r²SCAN+rVV10 on r²SCAN geometries gives (100) cleavage of cubic BaF₂ [Fm3̄m, No. 225] (CaF2-type lattice, split-layer cleavage with F outermost on each face) (remark: not checked against measurements) a relaxed work of separation (both faces together, in the 1×1 cell) of 1.671 J/m².
transition-state theory on HSE06-D3(BJ)//r²SCAN+rVV10 predicts that the reaction CH3* + H* → CH4(g) (recombinative desorption) at two top atoms that face each other across a trough (Ga-CH3 and N-H) on otherwise clean GaN(10-10) (1.32 nm² cell) (remark: r2SCAN+rVV10 missed its lab check on barriers) has a log10 of the rate constant of crossing the barrier in s⁻¹ (700 °C) of 5.5, a log10 of the rate constant of crossing the barrier in s⁻¹ (900 °C) of 6.8 and a log10 of the rate constant of crossing the barrier in s⁻¹ (1100 °C) of 7.7.
HISS gives an O vacancy with added S near the interface of amorphous Al2O3 on amorphous InGaZnO4 (0.4 Å into the amorphous Al2O3 from interface 2) (remark: one site in one model; shallow levels aren't counted; the defect moves or rebonds away from this site; includes a wider rearrangement of the stack; a more oxidized form may be more stable; a charge that is stable in HSE06 wasn't tried in r2SCAN; its depth differs with its charge) a stable charge with the Fermi level at the VBM of amorphous InGaZnO4 of 6 e.
rev-vdW-DF2//r²SCAN+rVV10 predicts that the reaction O-H* + O-Zr(NEtMe)3* → (O)2Zr(NEtMe)2* + HNEtMe (later ligand exchange; following O-H* + Zr(NEtMe)4 → O-Zr(NEtMe)3* + HNEtMe; the grafted Zr is bonded to one O and one OH of the surface) on amorphous InGaZnO4 with 6.9 OH per nm² (1.16 nm² cell) (remark: r2SCAN+rVV10 missed its lab check on barriers; a higher saddle may lie on the way; may be largely strain; one patch of a glass that a learned potential made; other bonds change too; the forward barrier counts from a state in which a bond has already changed; the saddle covers only a later part of the step; the saddle may be that of another motion) has an overall barrier (largest rise from any state to a later one, desorption included) of 0.88 eV.
r²SCAN+rVV10 gives an N atom (bonded to 2 C and Si, and to Si of the surface) of intact adsorbed SiMe3(NMe2) on Si(111)-2×2 with adatoms plus rest atoms, clean (surface concentration Γ = 0.65 nm⁻²) (remark: the real surface's full reconstruction is left out) a bond length N-C of 1.49 Å, a bond length N-Si of 1.86 Å, a bond length N-Si (to the surface) of 1.96 Å and a height above the adsorbate-free surface's top heavy atom of 2.0 Å.
HSE06 predicts that Mg on Ga's site next to Zn on Ga's site in β-Ga2O3 [C2/m] (charge -1, spin 1/2, on the Ga site with 4 O at a mean 1.84 Å and the Ga site with 6 O at a mean 2.00 Å, about C1 symmetry, nucleus: Zn with 4 O at 1.89 to 1.99 Å, part of the defect, 1.99 Å from the atom with the most spin) has a quadrupole coupling eQVzz/h of ⁶⁷Zn of 24.9 MHz, a field-gradient asymmetry η of 0.45, a net spin on the atom (in its Voronoi cell) of 0.005 electrons, a net s spin on the atom (in its PAW sphere) of -0.003 electrons, a net p spin on the atom (in its PAW sphere) of -0.006 electrons and a net d spin on the atom (in its PAW sphere) of 0.014 electrons.
r2SCAN predicts that cubic CoAl [Pm3̄m, No. 221] (relaxed (110)[001] shear, constant hydrostatic P = 8 GPa, stress and strain measured from the pressurized state) (remark: run without spin, though a magnetic state lies lower at the highest stress) has a distance between the Co-Al neighbours that the load stretches most (at 17.5% shear strain) of 2.671 Å, a distance between the Co-Al neighbours that the load stretches most (at 21% shear strain) of 2.731 Å, a distance between the Co-Al neighbours that the load stretches most (at 24.5% shear strain) of 2.794 Å, a distance between the Co-Al neighbours that the load stretches most (at 28% shear strain) of 2.857 Å, a distance between the Co-Al neighbours that the load stretches most (at 31.5% shear strain) of 2.920 Å and a distance between the Co-Al neighbours that the load stretches most (at 35% shear strain) of 2.982 Å.
optB86b-vdW on r²SCAN geometries predicts that dissolved Sn in TaC [Fm-3m] (rich limits set by the pure elements or spontaneous vacancies, ignoring other compounds) (remark: not checked against measurements) has an equilibrium activation energy of diffusion as an interstitial, from its most stable site (Ta-rich) of 11.90 eV and an equilibrium activation energy of diffusion as an interstitial, from its most stable site (C-rich) of 12.49 eV.
r²SCAN + T-matrix and Boltzmann transport gives W incorporated on the In sublattice in wurtzite InN [P6₃mc, No. 186] (charge state +3, free-carrier scattering neglected, defect concentration 1 × 10²⁰ cm⁻³, directionally averaged) (remark: this method missed its lab check on dopants that give free carriers) a lattice thermal conductivity at 300 K (with only the defect's mass change) of 81.0 W/(m K).
LDA on r²SCAN+rVV10 geometries gives (001)-oriented polar orthorhombic Hf₀.₅Zr₀.₅O₂ (space group Pca2_1) between short-circuited titanium-terminated TiN(111) electrodes (cation-ordered monodomain film of 10 cation layers, rocksalt TiN electrodes strained to the film lattice, sharp interfaces, P relative to cubic fluorite) (remark: the same calculation in HSE06 missed its lab check; the film became distorted at an interface) an electron barrier (interface that the polarization points toward) of 0.33 eV.
DLPNO-CCSD(T)/CBS//B3LYP-D4 plus ωB97M-V/SMD solvation predicts that the aqueous cleavage of the Si-O bond of SiF3-OSiH3 (a cluster model of SiO2) by water (4 further explicit waters, in pure water, associative path) (remark: this method missed its lab check) has a Gibbs energy barrier at 25 °C (largest rise from the reactants or any minimum reached first) of 40.8 kJ/mol and a log10 of the Eyring rate per bond in s⁻¹ (25 °C, in pure water) of 5.6.
PBEsol on rescaled r²SCAN geometries predicts that a pair of substitutional cobalt (replacing aluminum) and interstitial oxygen atoms in cubic Al [Fm3̄m, No. 225] (108-site cell, 2.10 Å separation, no common host neighbours, O with 3 Al neighbours) (remark: not checked against measurements; too high if the lone guest has a lower state with a moment) has a binding energy (positive if they attract) of -0.385 eV.
PBEsol on HSE06 geometries gives interstitial Ni in alpha-Al2O3 [R-3c] (charge -1, spin 1/2, about C1 symmetry, nucleus: Al with 6 O at 1.91 to 2.01 Å and 1 Ni at 2.22 Å, 2.22 Å from the atom with the most spin) (remark: this charge is never the stable one; the isotropic part lacks core polarization) an isotropic ²⁷Al hyperfine coupling a of 147 MHz and an axial ²⁷Al hyperfine coupling b (A∥ = a + 2b) of 5.09 MHz.
DD-r²SCAN predicts that Mn incorporated on the Al sublattice in rhombohedral perovskite LaAlO₃ (μ_tot(q = 0) = 4 μB, μ_tot(q = -1) = 5 μB) (remark: from an extrapolated curve; such barriers missed their lab check, and real ones can be far lower) has a classical capture barrier from the configuration-coordinate curves (hole capture at charge -1) of 1.20 eV.
HSE06 predicts that the vacancy-H pair (V_B–Hᵢ) in zinc blende BN (charge -1, spin 1/2, about Cs symmetry, nucleus: N with 3 B at 1.52 to 1.53 Å, with the most spin) has a principal ¹⁴N hyperfine value (smallest in size) of 11.6 MHz, a principal ¹⁴N hyperfine value (middle in size) of 11.7 MHz, a principal ¹⁴N hyperfine value (largest in size) of 115 MHz and a core-polarization part of the isotropic ¹⁴N hyperfine coupling of -34.3 MHz.
r2SCAN predicts that the N-for-O substitution in amorphous Ga-Zn oxide with 1 Ga to every 1 Zn (O site, pre-defect bonds 1.85/1.89 Å to Ga and 1.97 Å to Zn, EF = EC, vs. ½N₂ and ½O₂) (remark: a learned potential made the glass; not checked against measurements, and a related check on crystals missed; one site in one model) has a formation energy (charge +1) of 6.13 eV.
r2SCAN gives the Sn-H pair (Sn_Hf–Hᵢ) in m-HfO₂ (total magnetic moment 1 μB for q = 0 and 0 μB for q = -1, metastable configuration at q = -1) (remark: one charge is never the lowest (negative U); this method missed its lab check) a transition level above valence band (0/-1) of 3.34 eV and a transition level below conduction band (0/-1) of 1.25 eV.
HSE06-D3(BJ)//r²SCAN+rVV10 with a ωB97M-V cluster correction predicts that the reaction O-Al(NMe2)2* + NH3 → O-Al(NH2)(NMe2)* + HNMe2 (co-reactant's ligand exchange; following O-H* + Al(NMe2)3 → O-Al(NMe2)2* + HNMe2; the grafted Al is bonded to one O and one OH of the surface) on α-cristobalite SiO₂(101) with a single-silanol density of 4.9 nm⁻² (simulation box cross-sectional area: 1.63 nm2) (remark: r2SCAN+rVV10 missed its lab check on barriers; a higher saddle may lie on the way; the path ends above the lowest product, and the step's own rise may be far lower; the saddle covers only a later part of the step) has an overall barrier (largest rise from any state to a later one, desorption included) of 1.90 eV.
rev-vdW-DF2 gives HCOOH* → HCO* + OH* on the Ir(111) surface with 1.9 (Cp) nm⁻² preadsorbed (slab area 1.61 × 10⁻¹⁴ cm² per cell) (remark: this method missed its lab check on clean surfaces' barriers; the layer has a lower arrangement that the search missed) an activation barrier from the adsorbed reactant of 0.29 eV and a reverse activation barrier from the separately adsorbed products of 0.31 eV.
RPBE on r²SCAN geometries gives an Rh atom occupying an W site in amorphous W₃₉Si₂₃N₃₈ (mean across local environments, one per site) (remark: not checked against measurements; a learned potential made the glass; only 1 site gave a value; sites were chosen for an easy hop of the host's atom) a binding energy to a neighbouring W vacancy (positive if they attract) of 0.56 eV and an activation energy of the vacancy hop relative to W's own (barrier difference less binding) of -0.13 eV.
r2SCAN gives an O atom (of a hydroxyl; neighbours Zn at 1.98 Å (which has 4 O), In at 2.10 Å (5 O); H at 0.973 Å; 0.97 Å from the defect) at interstitial H (charge +1; as a hydroxyl; nearest metals Zn at 2.4 Å, In at 2.6 Å, In at 2.7 Å, In at 2.8 Å and In at 3.4 Å) in amorphous In-Ga-Zn oxide (In:Ga:Zn = 3:1:1) (remark: not checked against measurements; a learned potential made the glass; without the cell's charged background, about 0.2 eV higher per unit of positive charge; with the core hole its sign may differ) an initial-state O 1s binding-energy shift (relative to its element's mean in the defect-free film) of 0.75 eV and an initial-state O 1s binding-energy shift (relative to the same atom without the defect) of 1.45 eV.
r²SCAN on HSE06 geometries predicts that the Al-W pair (Al_Hf–W_Hf) in ordered Hf₀.₅Zr₀.₅O₂ [Pc, No. 7] (polar orthorhombic phase, Hf and Zr in alternate (001) planes, charge -1, spin 1, about C1 symmetry, nucleus: Al with 6 O at 1.89 to 2.13 Å, part of the defect, 3.72 Å from the atom with the most spin) has a quadrupole coupling eQVzz/h of ²⁷Al of 2.30 MHz and a net spin on the atom (in its Voronoi cell) of 0.003 electrons.
r²SCAN + Kubo-Greenwood on PBEsol geometries predicts that a random distribution of Rh on the Mo sublattice of cubic Mo [Im3̄m, No. 229] (mean over directions with stationary atoms, 12.0 defects for every 100 sites of the host lattice) has a residual resistivity of 45.6 μΩ cm and a residual resistivity per defect concentration of 3.8 μΩ cm per % of sites.
HISS gives a Ge dangling bond with three Ge back-bonds in the near-interface region of Ge(001) covered by Al₂O₃ (0.7 Å into the Ge from interface 1, the upper (001) face of Ge against Al2O3, total charge 0, reaction: Ge-H + H′2 → Ge-H′ + HH′) (remark: one path at one site in one model; an end point may not be fully relaxed; more than one step, with one saddle converged; HSE06 and r2SCAN have different tops; not checked against measurements) an energy of the transition state relative to the neutral passivated site alone and H2 in the gas of 0.41 eV.
r2SCAN predicts that Pd on Al's site in InAl7N8 [Cm] (an ordered alloy, on the 2a site with 4 N neighbours at a mean 1.91 Å) has a distance from the Pd atom to its nearest neighbour, N (charge +2) of 2.00 Å, a displacement of the Pd atom from the lattice site (charge +2) of 0.01 Å, a distance from the Pd atom to its nearest neighbour, N (charge +1) of 2.02 Å, a displacement of the Pd atom from the lattice site (charge +1) of 0.02 Å, a distance from the Pd atom to its nearest neighbour, N (charge 0) of 2.12 Å and a displacement of the Pd atom from the lattice site (charge 0) of 0.04 Å.
PBE0-D3(BJ) on r²SCAN+rVV10 geometries gives the reaction Ta-N + CH3OH → Ta-OCH3 + H-N of one molecule with one Ta-N bond in amorphous-phase Ta₃N₅ (lowest value found among bonds of this type) (remark: the same calculation in r2SCAN+rVV10 missed its lab check on reaction energies; a learned potential made the glass; the search is unsure in glasses with a metal; the attacked bond doesn't fully break) a reaction energy (from the free gas and the empty glass, negative if favourable) of -0.17 eV.
ωB97M-V/SMD//B3LYP-D4 predicts that the first intermediate in the aqueous cleavage of the In-N bond of [In(OH)3-NH2]⁻ (a cluster model of InN in an alkali) by HF2⁻ (3 further explicit waters, etchant at 1 mol/L, a path on which the metal first binds the new group; at this point: with the bond whole and a new group other than water on the metal) (remark: continuum solvation is poor at so high a charge) has a In-N Wiberg bond order (bond to the leaving group) of 0.31.
B3LYP-D4/C-PCM with no outer waters predicts that the Ge(C₂H₂O₃)(OH)₄²⁻ ion in water solution (octahedral, singlet, ligand bound by 1 alcohol O and 1 carboxyl O; ligand, in any protonation state: glycolate) has a bond length from Ge to the ligand's alcohol O of 1.910 Å, a bond length from Ge to the ligand's carboxyl O of 2.060 Å, a shortest bond length from Ge to hydroxide of 1.879 Å and a longest bond length from Ge to hydroxide of 1.906 Å.
ωB97X-D3(BJ) predicts that the reactant complex of the gas-phase ligand exchange WH2Cp2 + AlI3 → WHCp2I + AlHI2 (singlet) has an entropy at 298 K and 1 bar relative to the separated reactants of -184.9 J/(mol K), a W-Al distance (additional bond between the two reactants) of 2.72 Å, a W-Al Mayer bond order (additional bond between the two reactants) of 0.60, a H-Al distance (additional bond between the two reactants) of 2.04 Å, a H-Al Mayer bond order (additional bond between the two reactants) of 0.17 and a total Hirshfeld charge on the first reactant's atoms of 0.52 e.
HSE06 on r²SCAN+rVV10 geometries predicts that zinc-blende-type Al₀.₇₅Sc₀.₂₅N alloyed with Zn and Hf at cation fractions of 8.33% and 8.33%, respectively (0 GPa, Al₂₈Sc₁₂Hf₄Zn₄N₄₈ quasirandom supercell, single configuration) (remark: not checked against measurements) has a highest filled level relative to the wurtzite phase's (aligned at the anions) of 0.01 eV and a lowest empty level relative to the wurtzite phase's (aligned at the anions) of -0.30 eV.
transition-state theory with Eckart tunneling on ωB97M-V//ωB97X-D3(BJ) gives the ligand-exchange pathway from Al(CH₃)₂Cl + SiH(CH₃)₃ to AlH(CH₃)Cl + Si(CH₃)₄ in the gas phase (remark: not checked against measurements) a log10 of the reaction probability per collision (100 °C, high-pressure limit) of -19.8, a log10 of the reaction probability per collision (200 °C, high-pressure limit) of -16.9, a log10 of the reaction probability per collision (300 °C, high-pressure limit) of -15.0 and a log10 of the reaction probability per collision (400 °C, high-pressure limit) of -13.7.
rev-vdW-DF2 gives an adlayer of acac on Al-terminated Ni2Al3(10-11) (1.21 nm² cell, acac: acetylacetonate) a work function (0.8 per nm²) of 3.47 eV, a mean Bader charge per adsorbate (0.8 per nm²) of -2.54 e, a work function (1.7 per nm²) of 3.24 eV, a mean Bader charge per adsorbate (1.7 per nm²) of -2.55 e, a work function (2.5 per nm²) of 2.99 eV and a mean Bader charge per adsorbate (2.5 per nm²) of -2.59 e.